Calculated properties

## diamond cubic silicon, C substitutional neighboring a Zn substitutional (CSi–ZnSi), charge 0, spin 1, about C3v symmetry, nucleus: Si with 4 Si at 2.35 to 2.37 Å, 2.35 Å from the atom with the most spin, mean of 6 alike
DD-PBE0 on HSE06 geometries results
spin density integrated over the atom's Voronoi cell: 0.042 electrons

## homogeneous gas reaction in which ZrF₄ and AlH(CH₃)₂ swap ligands to yield ZrHF₃ and Al(CH₃)₂F
collision-limit rate theory on r2SCAN-D4//ωB97X-D3(BJ) results
remark: not checked against measurements; no saddle was found, and the real rate may be far lower; the pair may be trapped as a complex
upper limit to log₁₀ k at 100 °C (high-pressure limit, k in cm³ molecule⁻¹ s⁻¹): -12.8
upper limit to log₁₀ k at 200 °C (high-pressure limit, k in cm³ molecule⁻¹ s⁻¹): -11.9
upper limit to log₁₀ k at 300 °C (high-pressure limit, k in cm³ molecule⁻¹ s⁻¹): -11.3
upper limit to log₁₀ k at 400 °C (high-pressure limit, k in cm³ molecule⁻¹ s⁻¹): -10.9

## Ir(111)-(2×2) with 0.25 ML of O in fcc sites, N atom (bonded to 2 C and Si; one of 3 alike) of intact adsorbed SiH(NMe2)3, surface coverage 0.98 nm⁻²
r2SCAN ΔSCF on r2SCAN+rVV10 geometries results
remark: its lab check passed, but had no case like this; at best metastable, as a reacted form is lower
N 1s BE (vs. EF, one-point calibration to experiment): 398.52 eV

## splitting of surface-bound SiCl₂N(C(CH₃)(NCH(CH₃)₂))(CH(CH₃)₂) into surface-bound SiCl₂ and N,N'-diisopropylacetamidinate fragments on the Si-terminated (111) face of NiSi₂, iPr-amd: N,N'-diisopropylacetamidinate
harmonic transition-state theory on RPBE//rev-vdW-DF2 results
decadic logarithm of the forward rate coefficient in s⁻¹ at 200 °C: 3.1
decadic logarithm of the forward rate coefficient in s⁻¹ at 300 °C: 4.8
decadic logarithm of the forward rate coefficient in s⁻¹ at 400 °C: 6.0
lg(k_rev/s⁻¹) at 300 °C, site-normalised, unit coverages: 1.3

## the gas-phase reaction Sn(NH2)3(NMe2) → Sn(NH2)2(NMe2) + NH2
a collision-limit estimate on r2SCAN-D4//PBE0-D3(BJ) results
remark: not checked against measurements
upper-limit estimate of log10(k∞ / s⁻¹) at T = 200 °C: -10.0
upper-limit estimate of log10(k∞ / s⁻¹) at T = 300 °C: -5.0
upper-limit estimate of log10(k∞ / s⁻¹) at T = 400 °C: -1.5

## niobium trialuminide [#139], H interstitial migration, without tunneling correction, along the fastest diffusion direction, parallel to the (001) plane, p(H₂) = 1 bar, dilute-solution approximation, compound formation ignored
RPBE + harmonic transition-state theory on rescaled r2SCAN geometries and vibrations results
remark: not checked against measurements
log₁₀[Φ/(atoms m⁻¹ s⁻¹)] at 100 °C: 3.6
log₁₀[Φ/(atoms m⁻¹ s⁻¹)] at 400 °C: 10.6
log₁₀[Φ/(atoms m⁻¹ s⁻¹)] at 800 °C: 13.9

## α-cristobalite SiO₂(101) (4.9 single silanols per nm²) with adsorbed SiH₄, 0.61 intact molecules per nm²
rev-vdW-DF2//r2SCAN+rVV10 results
remark: the same calculation in r2SCAN+rVV10 missed its lab check
adsorption energy E_ads (negative = exothermic): -0.19 eV

## amorphous-phase Si₄O₅N₂, one HF molecule, at the bottleneck of one cell, ring of 6 Si, 3 N and 3 O atoms, centered 2.16 Å from the nearest atom of the unperturbed glass, shortest contact H–N 1.48 Å
transition-state theory on r2SCAN+rVV10 results
remark: not checked against measurements; a learned potential made the glass; for the intact gas, which may also react with the glass; uncertain by an order of magnitude or more; a real film may be far more permeable
decadic logarithm of the gas permeability coefficient in mol·m⁻¹·s⁻¹·Pa⁻¹ for that cell at infinite dilution and 200 °C: -22.3
decadic logarithm of the gas permeability coefficient in mol·m⁻¹·s⁻¹·Pa⁻¹ for that cell at infinite dilution and 400 °C: -20.3
decadic logarithm of the gas permeability coefficient in mol·m⁻¹·s⁻¹·Pa⁻¹ for that cell at infinite dilution and 900 °C: -18.1

## a-InGaZnO (In:Ga:Zn = 1:3:2), Ga atom (bonded to 6 O at 1.91 to 2.34 Å), quenched sample no. 1, free of defects
HSE06 on r2SCAN geometries results
remark: such values missed their lab check; a learned potential made the glass
quadrupole interaction constant C_Q of the ⁷¹Ga nucleus: 20.0 MHz

## gas-phase dissociative ionization e⁻ + Zr(NEtMe)4 → Zr(NEtMe)3 + NEtMe⁺ (rearranged) + 2 e⁻
r2SCAN-D4//ωB97X-D3(BJ) results
remark: not checked against measurements
0 K thermochemical threshold energy: 8.90 eV

## zircon-type hafnium silicate, In dopant on a Hf site (InHf)
r2SCAN with HSE06 band edges + a polaron self-interaction correction results
remark: the host's gap may be too narrow; the carriers probably lie mostly on the host's atoms; this method missed its lab check
acceptor ionization energy (-1/0): 0.95 eV
(-1/0) thermodynamic transition level below the conduction band edge: 6.29 eV

## aqueous cleavage of the Ti-N bond of Ti(OOH)(OH)2-NHTi(OH)3 (a cluster model of titanium nitride in peroxide) by acid hydrolysis with H3O⁺, extra explicit H2O: 3, etchant: 1 mol/L, reaction type: hydrolysis
PBE0-D3(BJ)/SMD//B3LYP-D4 results
remark: this method missed its lab check; the change with temperature is unreliable; the metal has fewer neighbors than in many solids, so may react far more easily than its film; the metal may hold too few waters; ωB97M-V's barriers on metals are below measured ones; forms with a further bridge, which can be much lower, were left out
common logarithm of the transition-state theory (TST) rate per bond per second in 1 molar etchant at 80 °C: 7.6
common logarithm of the transition-state theory (TST) rate per bond per second in 1 molar etchant at 160 °C: 6.6

## RuCp adsorbed on Ru(10-15)
rev-vdW-DF2 results
net adsorbate charge (Bader partitioning of the electron density): -0.21 e
work function shift on adsorption at 1 adsorbate per 1.35 nm²: -0.53 eV
largest harmonic frequency of the adsorbed species: 3115 cm⁻¹

## gaseous Pb(OH)3, name: trihydroxolead
r2SCAN-D4//ωB97X-D3(BJ) results
remark: not checked against measurements
vertical ionization energy: 9.43 eV
adiabatic ionization energy: 8.82 eV
EA (vertical): 2.73 eV
adiabatic electron affinity Eea: 3.44 eV
vertical detachment energy (VDE) of the anion: 3.66 eV

## lanthanum-doped HfO₂/SiO₂ on (001) silicon, model's only O atom bonded to one Hf and one Si in the amorphous HfO2 in a stack
PBEsol on HSE06 geometries results
remark: atoms' shifts narrowly missed their lab check; one small model of the interface; includes this model's interface dipole
initial-state O 1s binding-energy shift (relative to the mean line inside the amorphous SiO2 on the channel's upper face): -0.85 eV

## MoN* → Mo* + N* on Mo(111)
rev-vdW-DF2 results
d(Mo–N) at the transition state for the bond being cleaved: 2.86 Å
ν‡ (magnitude of the imaginary frequency, fixed slab): 201 cm⁻¹
transition-state net Bader charge of the adsorbate: -1.16 e
ZPVE correction to the forward barrier height: -0.02 eV

## Sn-doped orthorhombic Pbcn Hf₀.₅Zr₀.₅O₂ with 12.5% of cation sites doped, 0 GPa, Hf₁₄Zr₁₄Sn₄O₆₄ quasirandom supercell, single configuration
HSE06 on r2SCAN+rVV10 geometries results
remark: not checked against measurements
total energy difference with respect to the polar Pca2_1 polymorph: -27.8 meV per formula unit

## H₂O adsorbed on a diamond (111) slab with each outermost C capped by one H, 1.14 intact molecules per nm²
HSE06-D3//r2SCAN+rVV10 results
remark: not checked against measurements
adsorption energy E_ads (negative = exothermic): -0.11 eV

## bcc W(110) / FeB-type TiSi(010) junction, written bottom/top, 9:2 surface unit cells matched, mismatch strain up to 2.5%, each crystal twisted by 4° from the previous one (close-packed rows)
LAK + Landauer transport results
remark: the same calculation in r2SCAN missed its lab check on sharp joins of pure metals; an idealized interface
AR: 5.90 fΩ m²
⟨R⟩ for electrons impinging from the bottom W lead: 83.3 %
mean electron reflection probability for incidence from the upper TiSi: 54.5 %
specific Landauer conductance (per unit area): 0.1167 ×10¹⁵ S/m²

## amorphous In-Ga-Zn oxide (In:Ga:Zn = 10:1:1), metal atom (of those within 4 Å) whose 1s level changes most at an O vacancy (charge +2)
DFT-r2SCAN results
remark: such values missed their lab check, which had only other elements; a learned potential made the glass; some sites aren't minima in HSE06; some sites include a lasting rearrangement of the glass
mean abs(C_Q) of ¹¹⁵In over 16 sites where the atom is In: 276 MHz
lower end of the range of ¹¹⁵In C_Q magnitudes at 16 indium sites: 95 MHz
maximum magnitude of the ¹¹⁵In quadrupolar coupling constant C_Q over 16 In sites: 549 MHz
site-to-site variation in the absolute ¹¹⁵In quadrupole coupling constant C_Q (1σ, 16 indium sites): 128 MHz

## aqueous cleavage of the Si-O bond of Si(CH3)(OH)2-OSiH3 (a cluster model of a low-k organosilicate) by water (helped by H2PO4⁻), plus 3 explicit H2O, etchant conc. 1 M, proceeding associatively
PBE0-D3(BJ)/SMD//B3LYP-D4 results
remark: this method missed its lab check
ΔG‡(25 °C, largest rise from reactants or any earlier minimum): 78.4 kJ mol⁻¹
common logarithm of the transition-state theory (TST) rate per bond per second in 1 molar etchant at 25 °C: -0.9

## borosilicate glass with a 4:15 molar ratio of boron to silicon (model composition Si₃₀B₈O₇₂), reaction B-O + HF → B-F + H-O of one molecule with one B-O bond, attack on B with 3 O ligands, at one bond of length 1.37 Å selected for a low TS, leaving O attached to 1 B and 1 Si at 125° relative to the bond
r2SCAN+rVV10 results
remark: this method missed its lab check on reaction energies; the glass is a bond-switching model; the attacked bond doesn't fully break
energy of reaction from the separated gas molecule and glass, negative when energetically favored: -0.49 eV

## β-Si3N4(0001) with 6.0 OH and 6.0 NH per nm², carrying the product of Mo(CO)6 → Mo(CO)5* + CO, reaction Mo(CO)5* + H2 → Mo(CO)4(H2)* + CO, A = 1.50 nm², P = 10 Pa
transition-state theory on HSE06-D3(BJ)//r2SCAN+rVV10 results
remark: not checked against measurements; the ligand could probably leave far faster unaided; the slab has a lower form
base-10 logarithm of the unimolecular rate constant from the adsorbed state in s⁻¹ at 250 °C: 3.3

## (101̄0) surface of AlN with one NH₂ group bonded to each outermost aluminum and one hydrogen atom to each outermost nitrogen, band of the antisymmetric N-H stretch of weakly hydrogen-bonded NH2 bonded to Al and Hf (one mode per cell) at the reacting site after the step N-H* + Hf(NMe2)4 → N-Hf(NMe2)3* + HNMe2, A_cell = 0.9 nm²
r2SCAN+rVV10 results
remark: noisy force constants; the product may have lower forms; rough for a hydrogen-bonded group
band position with Morse anharmonic correction: 3287 cm⁻¹

## amorphous InGaZnO4 of low density (4.75 g/cm³)
DFT-HSE06 results
remark: a learned potential made the glass
valence band maximum (VBM) composition, In part: 2 %
valence band maximum (VBM) composition, Ga part: 1 %
valence band maximum (VBM) composition, Zn part: 12 %
valence band maximum (VBM) composition, O part: 84 %

## amorphous TiO₂ with 4.1×10¹⁴ OH/cm², reaction O-H* + HfCl4 → O-HfCl3* + HCl at a full inhibitor layer of trimethoxy(propyl)silane (bound by Si(nPr)(OMe)3 + H* → SiC5H13O2* + CH4O; 2.0 per nm²), A = 1.46 nm², P = 10 Pa
transition-state theory on ωB97M-V//r2SCAN+rVV10 results
remark: not checked against measurements; from a constrained structure, not a true saddle; one patch of a glass that a learned potential made; the rate leaves out the wait in a deeper state, so may be far too fast; the top may be a constrained point on the way into the layer; with estimated vibrations
Arrhenius activation energy for reaction from the adsorbed state (250 °C): 1.04 eV
base-10 logarithm of the unimolecular rate constant from the adsorbed state in s⁻¹ at 250 °C: 3.5
lg of the reactive collision probability at the surface at 250 °C: -0.2

## hexagonal gallium nitride, H in an interstitial position neighboring interstitial N (Hᵢ–Nᵢ), charge 0, C1 symmetry, atom: the defect's N, with 1 N and 2 Ga as neighbours
DFT-r2SCAN results
largest wavenumber from the one-atom partial Hessian (rest of the lattice frozen): 867 cm⁻¹
Einstein wavenumber along the intermediate principal axis (all other atoms fixed): 790 cm⁻¹
ν̃_E (softest axis, all other atoms fixed): 338 cm⁻¹

## a-InGaZnO (In:Ga:Zn = 2:1:2), O atom (bonded to 2 In and 1 Zn; 3.37 Å from the defect) at an O vacancy holding one H (charge +1; as H on metal; the missing O was bonded to 3 In; nearest metals In at 2.1 Å, In at 2.1 Å, In at 2.6 Å, In at 3.3 Å and Zn at 3.5 Å)
DFT-r2SCAN results
remark: such values missed their lab check; a learned potential made the glass
C_Q(¹⁷O): -3.10 MHz
electric field gradient asymmetry parameter: 0.24

## the reaction C2H2* → 2 CH* on Si-terminated tetragonal WSi2(112)
RPBE//rev-vdW-DF2 results
remark: not checked against measurements; the surface itself rearranges
ΔE_rxn (species adsorbed separately): -0.67 eV

## a shorted capacitor of wurtzite AlN (0001) between Rh(001) electrodes, 8 cation planes thick, fcc Rh strained to fit the film, abrupt single-domain model, at the interface that the polarization points away from
r2SCAN+rVV10 results
remark: not checked against measurements
interplanar distance from the film's interfacial cation layer to the nearest electrode plane: 2.55 Å
buckling of the interfacial electrode plane: 0.03 Å
Q_Bader/A of the electrode's nearer half: 2.14 e/nm²
average Bader charge of the film's outermost N atoms: -2.02 e
z(outermost N) − z(outermost cations) in the film (z pointing outward): 0.64 Å

## N on O's site in amorphous In-Zn oxide (In:Zn = 2:1), at an O site originally bonded to Zn at 1.94 Å, Zn at 2.03 Å, In at 2.19 Å, In at 2.20 Å
DFT-r2SCAN results
remark: a learned potential made the glass; not checked against measurements, and a related check on crystals missed; a single hole may be bound too weakly; one site in one model; in a larger cell the conduction band may take its electrons
effective U of the defect: 0.20 eV

## CuCl adspecies on the Al termination of CuAl₂(001) (theta phase)
rev-vdW-DF2 results
remark: some starts fell apart, so it may be short-lived
shortest adsorbate-surface Cu-Cu bond length: 2.40 Å
shortest adsorbate-to-substrate Cu–Al bond distance: 2.43 Å
shortest adsorbate-to-substrate Cl–Al bond distance: 2.34 Å
Cu–Cl bond length in the adsorbate: 2.32 Å